Computed values

rev-vdW-DF2 run on reaction Al(CH3CH(CH2)CH3)(iPr-amd)* → Al(iPr-amd)* + CH3CH(CH2)CH3* on Al/Cu-terminated θ-CuAl2(101), iPr-amd: N,N'-diisopropylacetamidinate finished: Al-C separation at the saddle point for the dissociating bond = 2.56 angstrom, imaginary frequency of the transition state (magnitude, rigid slab) = 116 cm-1, transition-state net Bader charge of the adsorbate = 0.31 e, change in forward activation energy on including zero-point energy = -0.02 eV
rev-vdW-DF2 run on the reaction Al(CH3CH(CH2)CH3)(dmap)* → Al(dmap)* + CH3CH(CH2)CH3* on Al-terminated NiAl(100), dmap: 1-dimethylamino-2-propoxide (remark: the saddle has no imaginary mode on a rigid slab) finished: Al-C separation at the saddle point for the dissociating bond = 2.14 angstrom, transition-state net Bader charge of the adsorbate = -0.77 e, change in forward activation energy on including zero-point energy = -0.04 eV
rev-vdW-DF2 run on reaction Al(CH3)2(Cp)* → Al(CH3)2* + (Cp)* on Al-terminated Ni2Al3(10-11) finished: Al-C separation at the saddle point for the dissociating bond = 2.75 angstrom, imaginary frequency of the transition state (magnitude, rigid slab) = 78 cm-1, transition-state net Bader charge of the adsorbate = -1.76 e, change in forward activation energy on including zero-point energy = 0.01 eV
rev-vdW-DF2 run on the reaction Al(C2H5)3* → Al(C2H5)2* + C2H5* on Al-terminated Al3Ti(110) precovered with 2.9 CH3CH(CH3)O per nm², 1.4 nm² cell (remark: the layer rearranges into a lower form than its reference) finished: Al-C separation at the saddle point for the dissociating bond = 2.43 angstrom, imaginary frequency of the transition state (magnitude, rigid slab) = 92 cm-1, transition-state net Bader charge of the adsorbate = -0.71 e, change in forward activation energy on including zero-point energy = 0.04 eV
rev-vdW-DF2 run on the reaction AlH(CH3)2* → AlH(CH3)* + CH3* on Al-terminated RuAl(100) precovered with 1.9 PF3 per nm², 1.07 nm² cell finished: Al-C separation at the saddle point for the dissociating bond = 3.73 angstrom, imaginary frequency of the transition state (magnitude, rigid slab) = 147 cm-1, transition-state net Bader charge of the adsorbate = -0.37 e, change in forward activation energy on including zero-point energy = -0.05 eV
rev-vdW-DF2 run on AlH(CH3)2Cl* + Cu* → AlH(CH3)Cl* + Cu(CH3)* on η2-CuAl(001) (axes b < c < a) with mixed Al/Cu termination (remark: the saddle is only one stage's, and another may be higher; DFT didn't follow the whole path) finished: Al-C separation at the saddle point for the dissociating bond = 2.87 angstrom, C···Cu distance in the TS geometry (bond making) = 2.00 angstrom, imaginary frequency of the transition state (magnitude, rigid slab) = 102 cm-1, transition-state net Bader charge of the adsorbate = -1.40 e, change in forward activation energy on including zero-point energy = -0.01 eV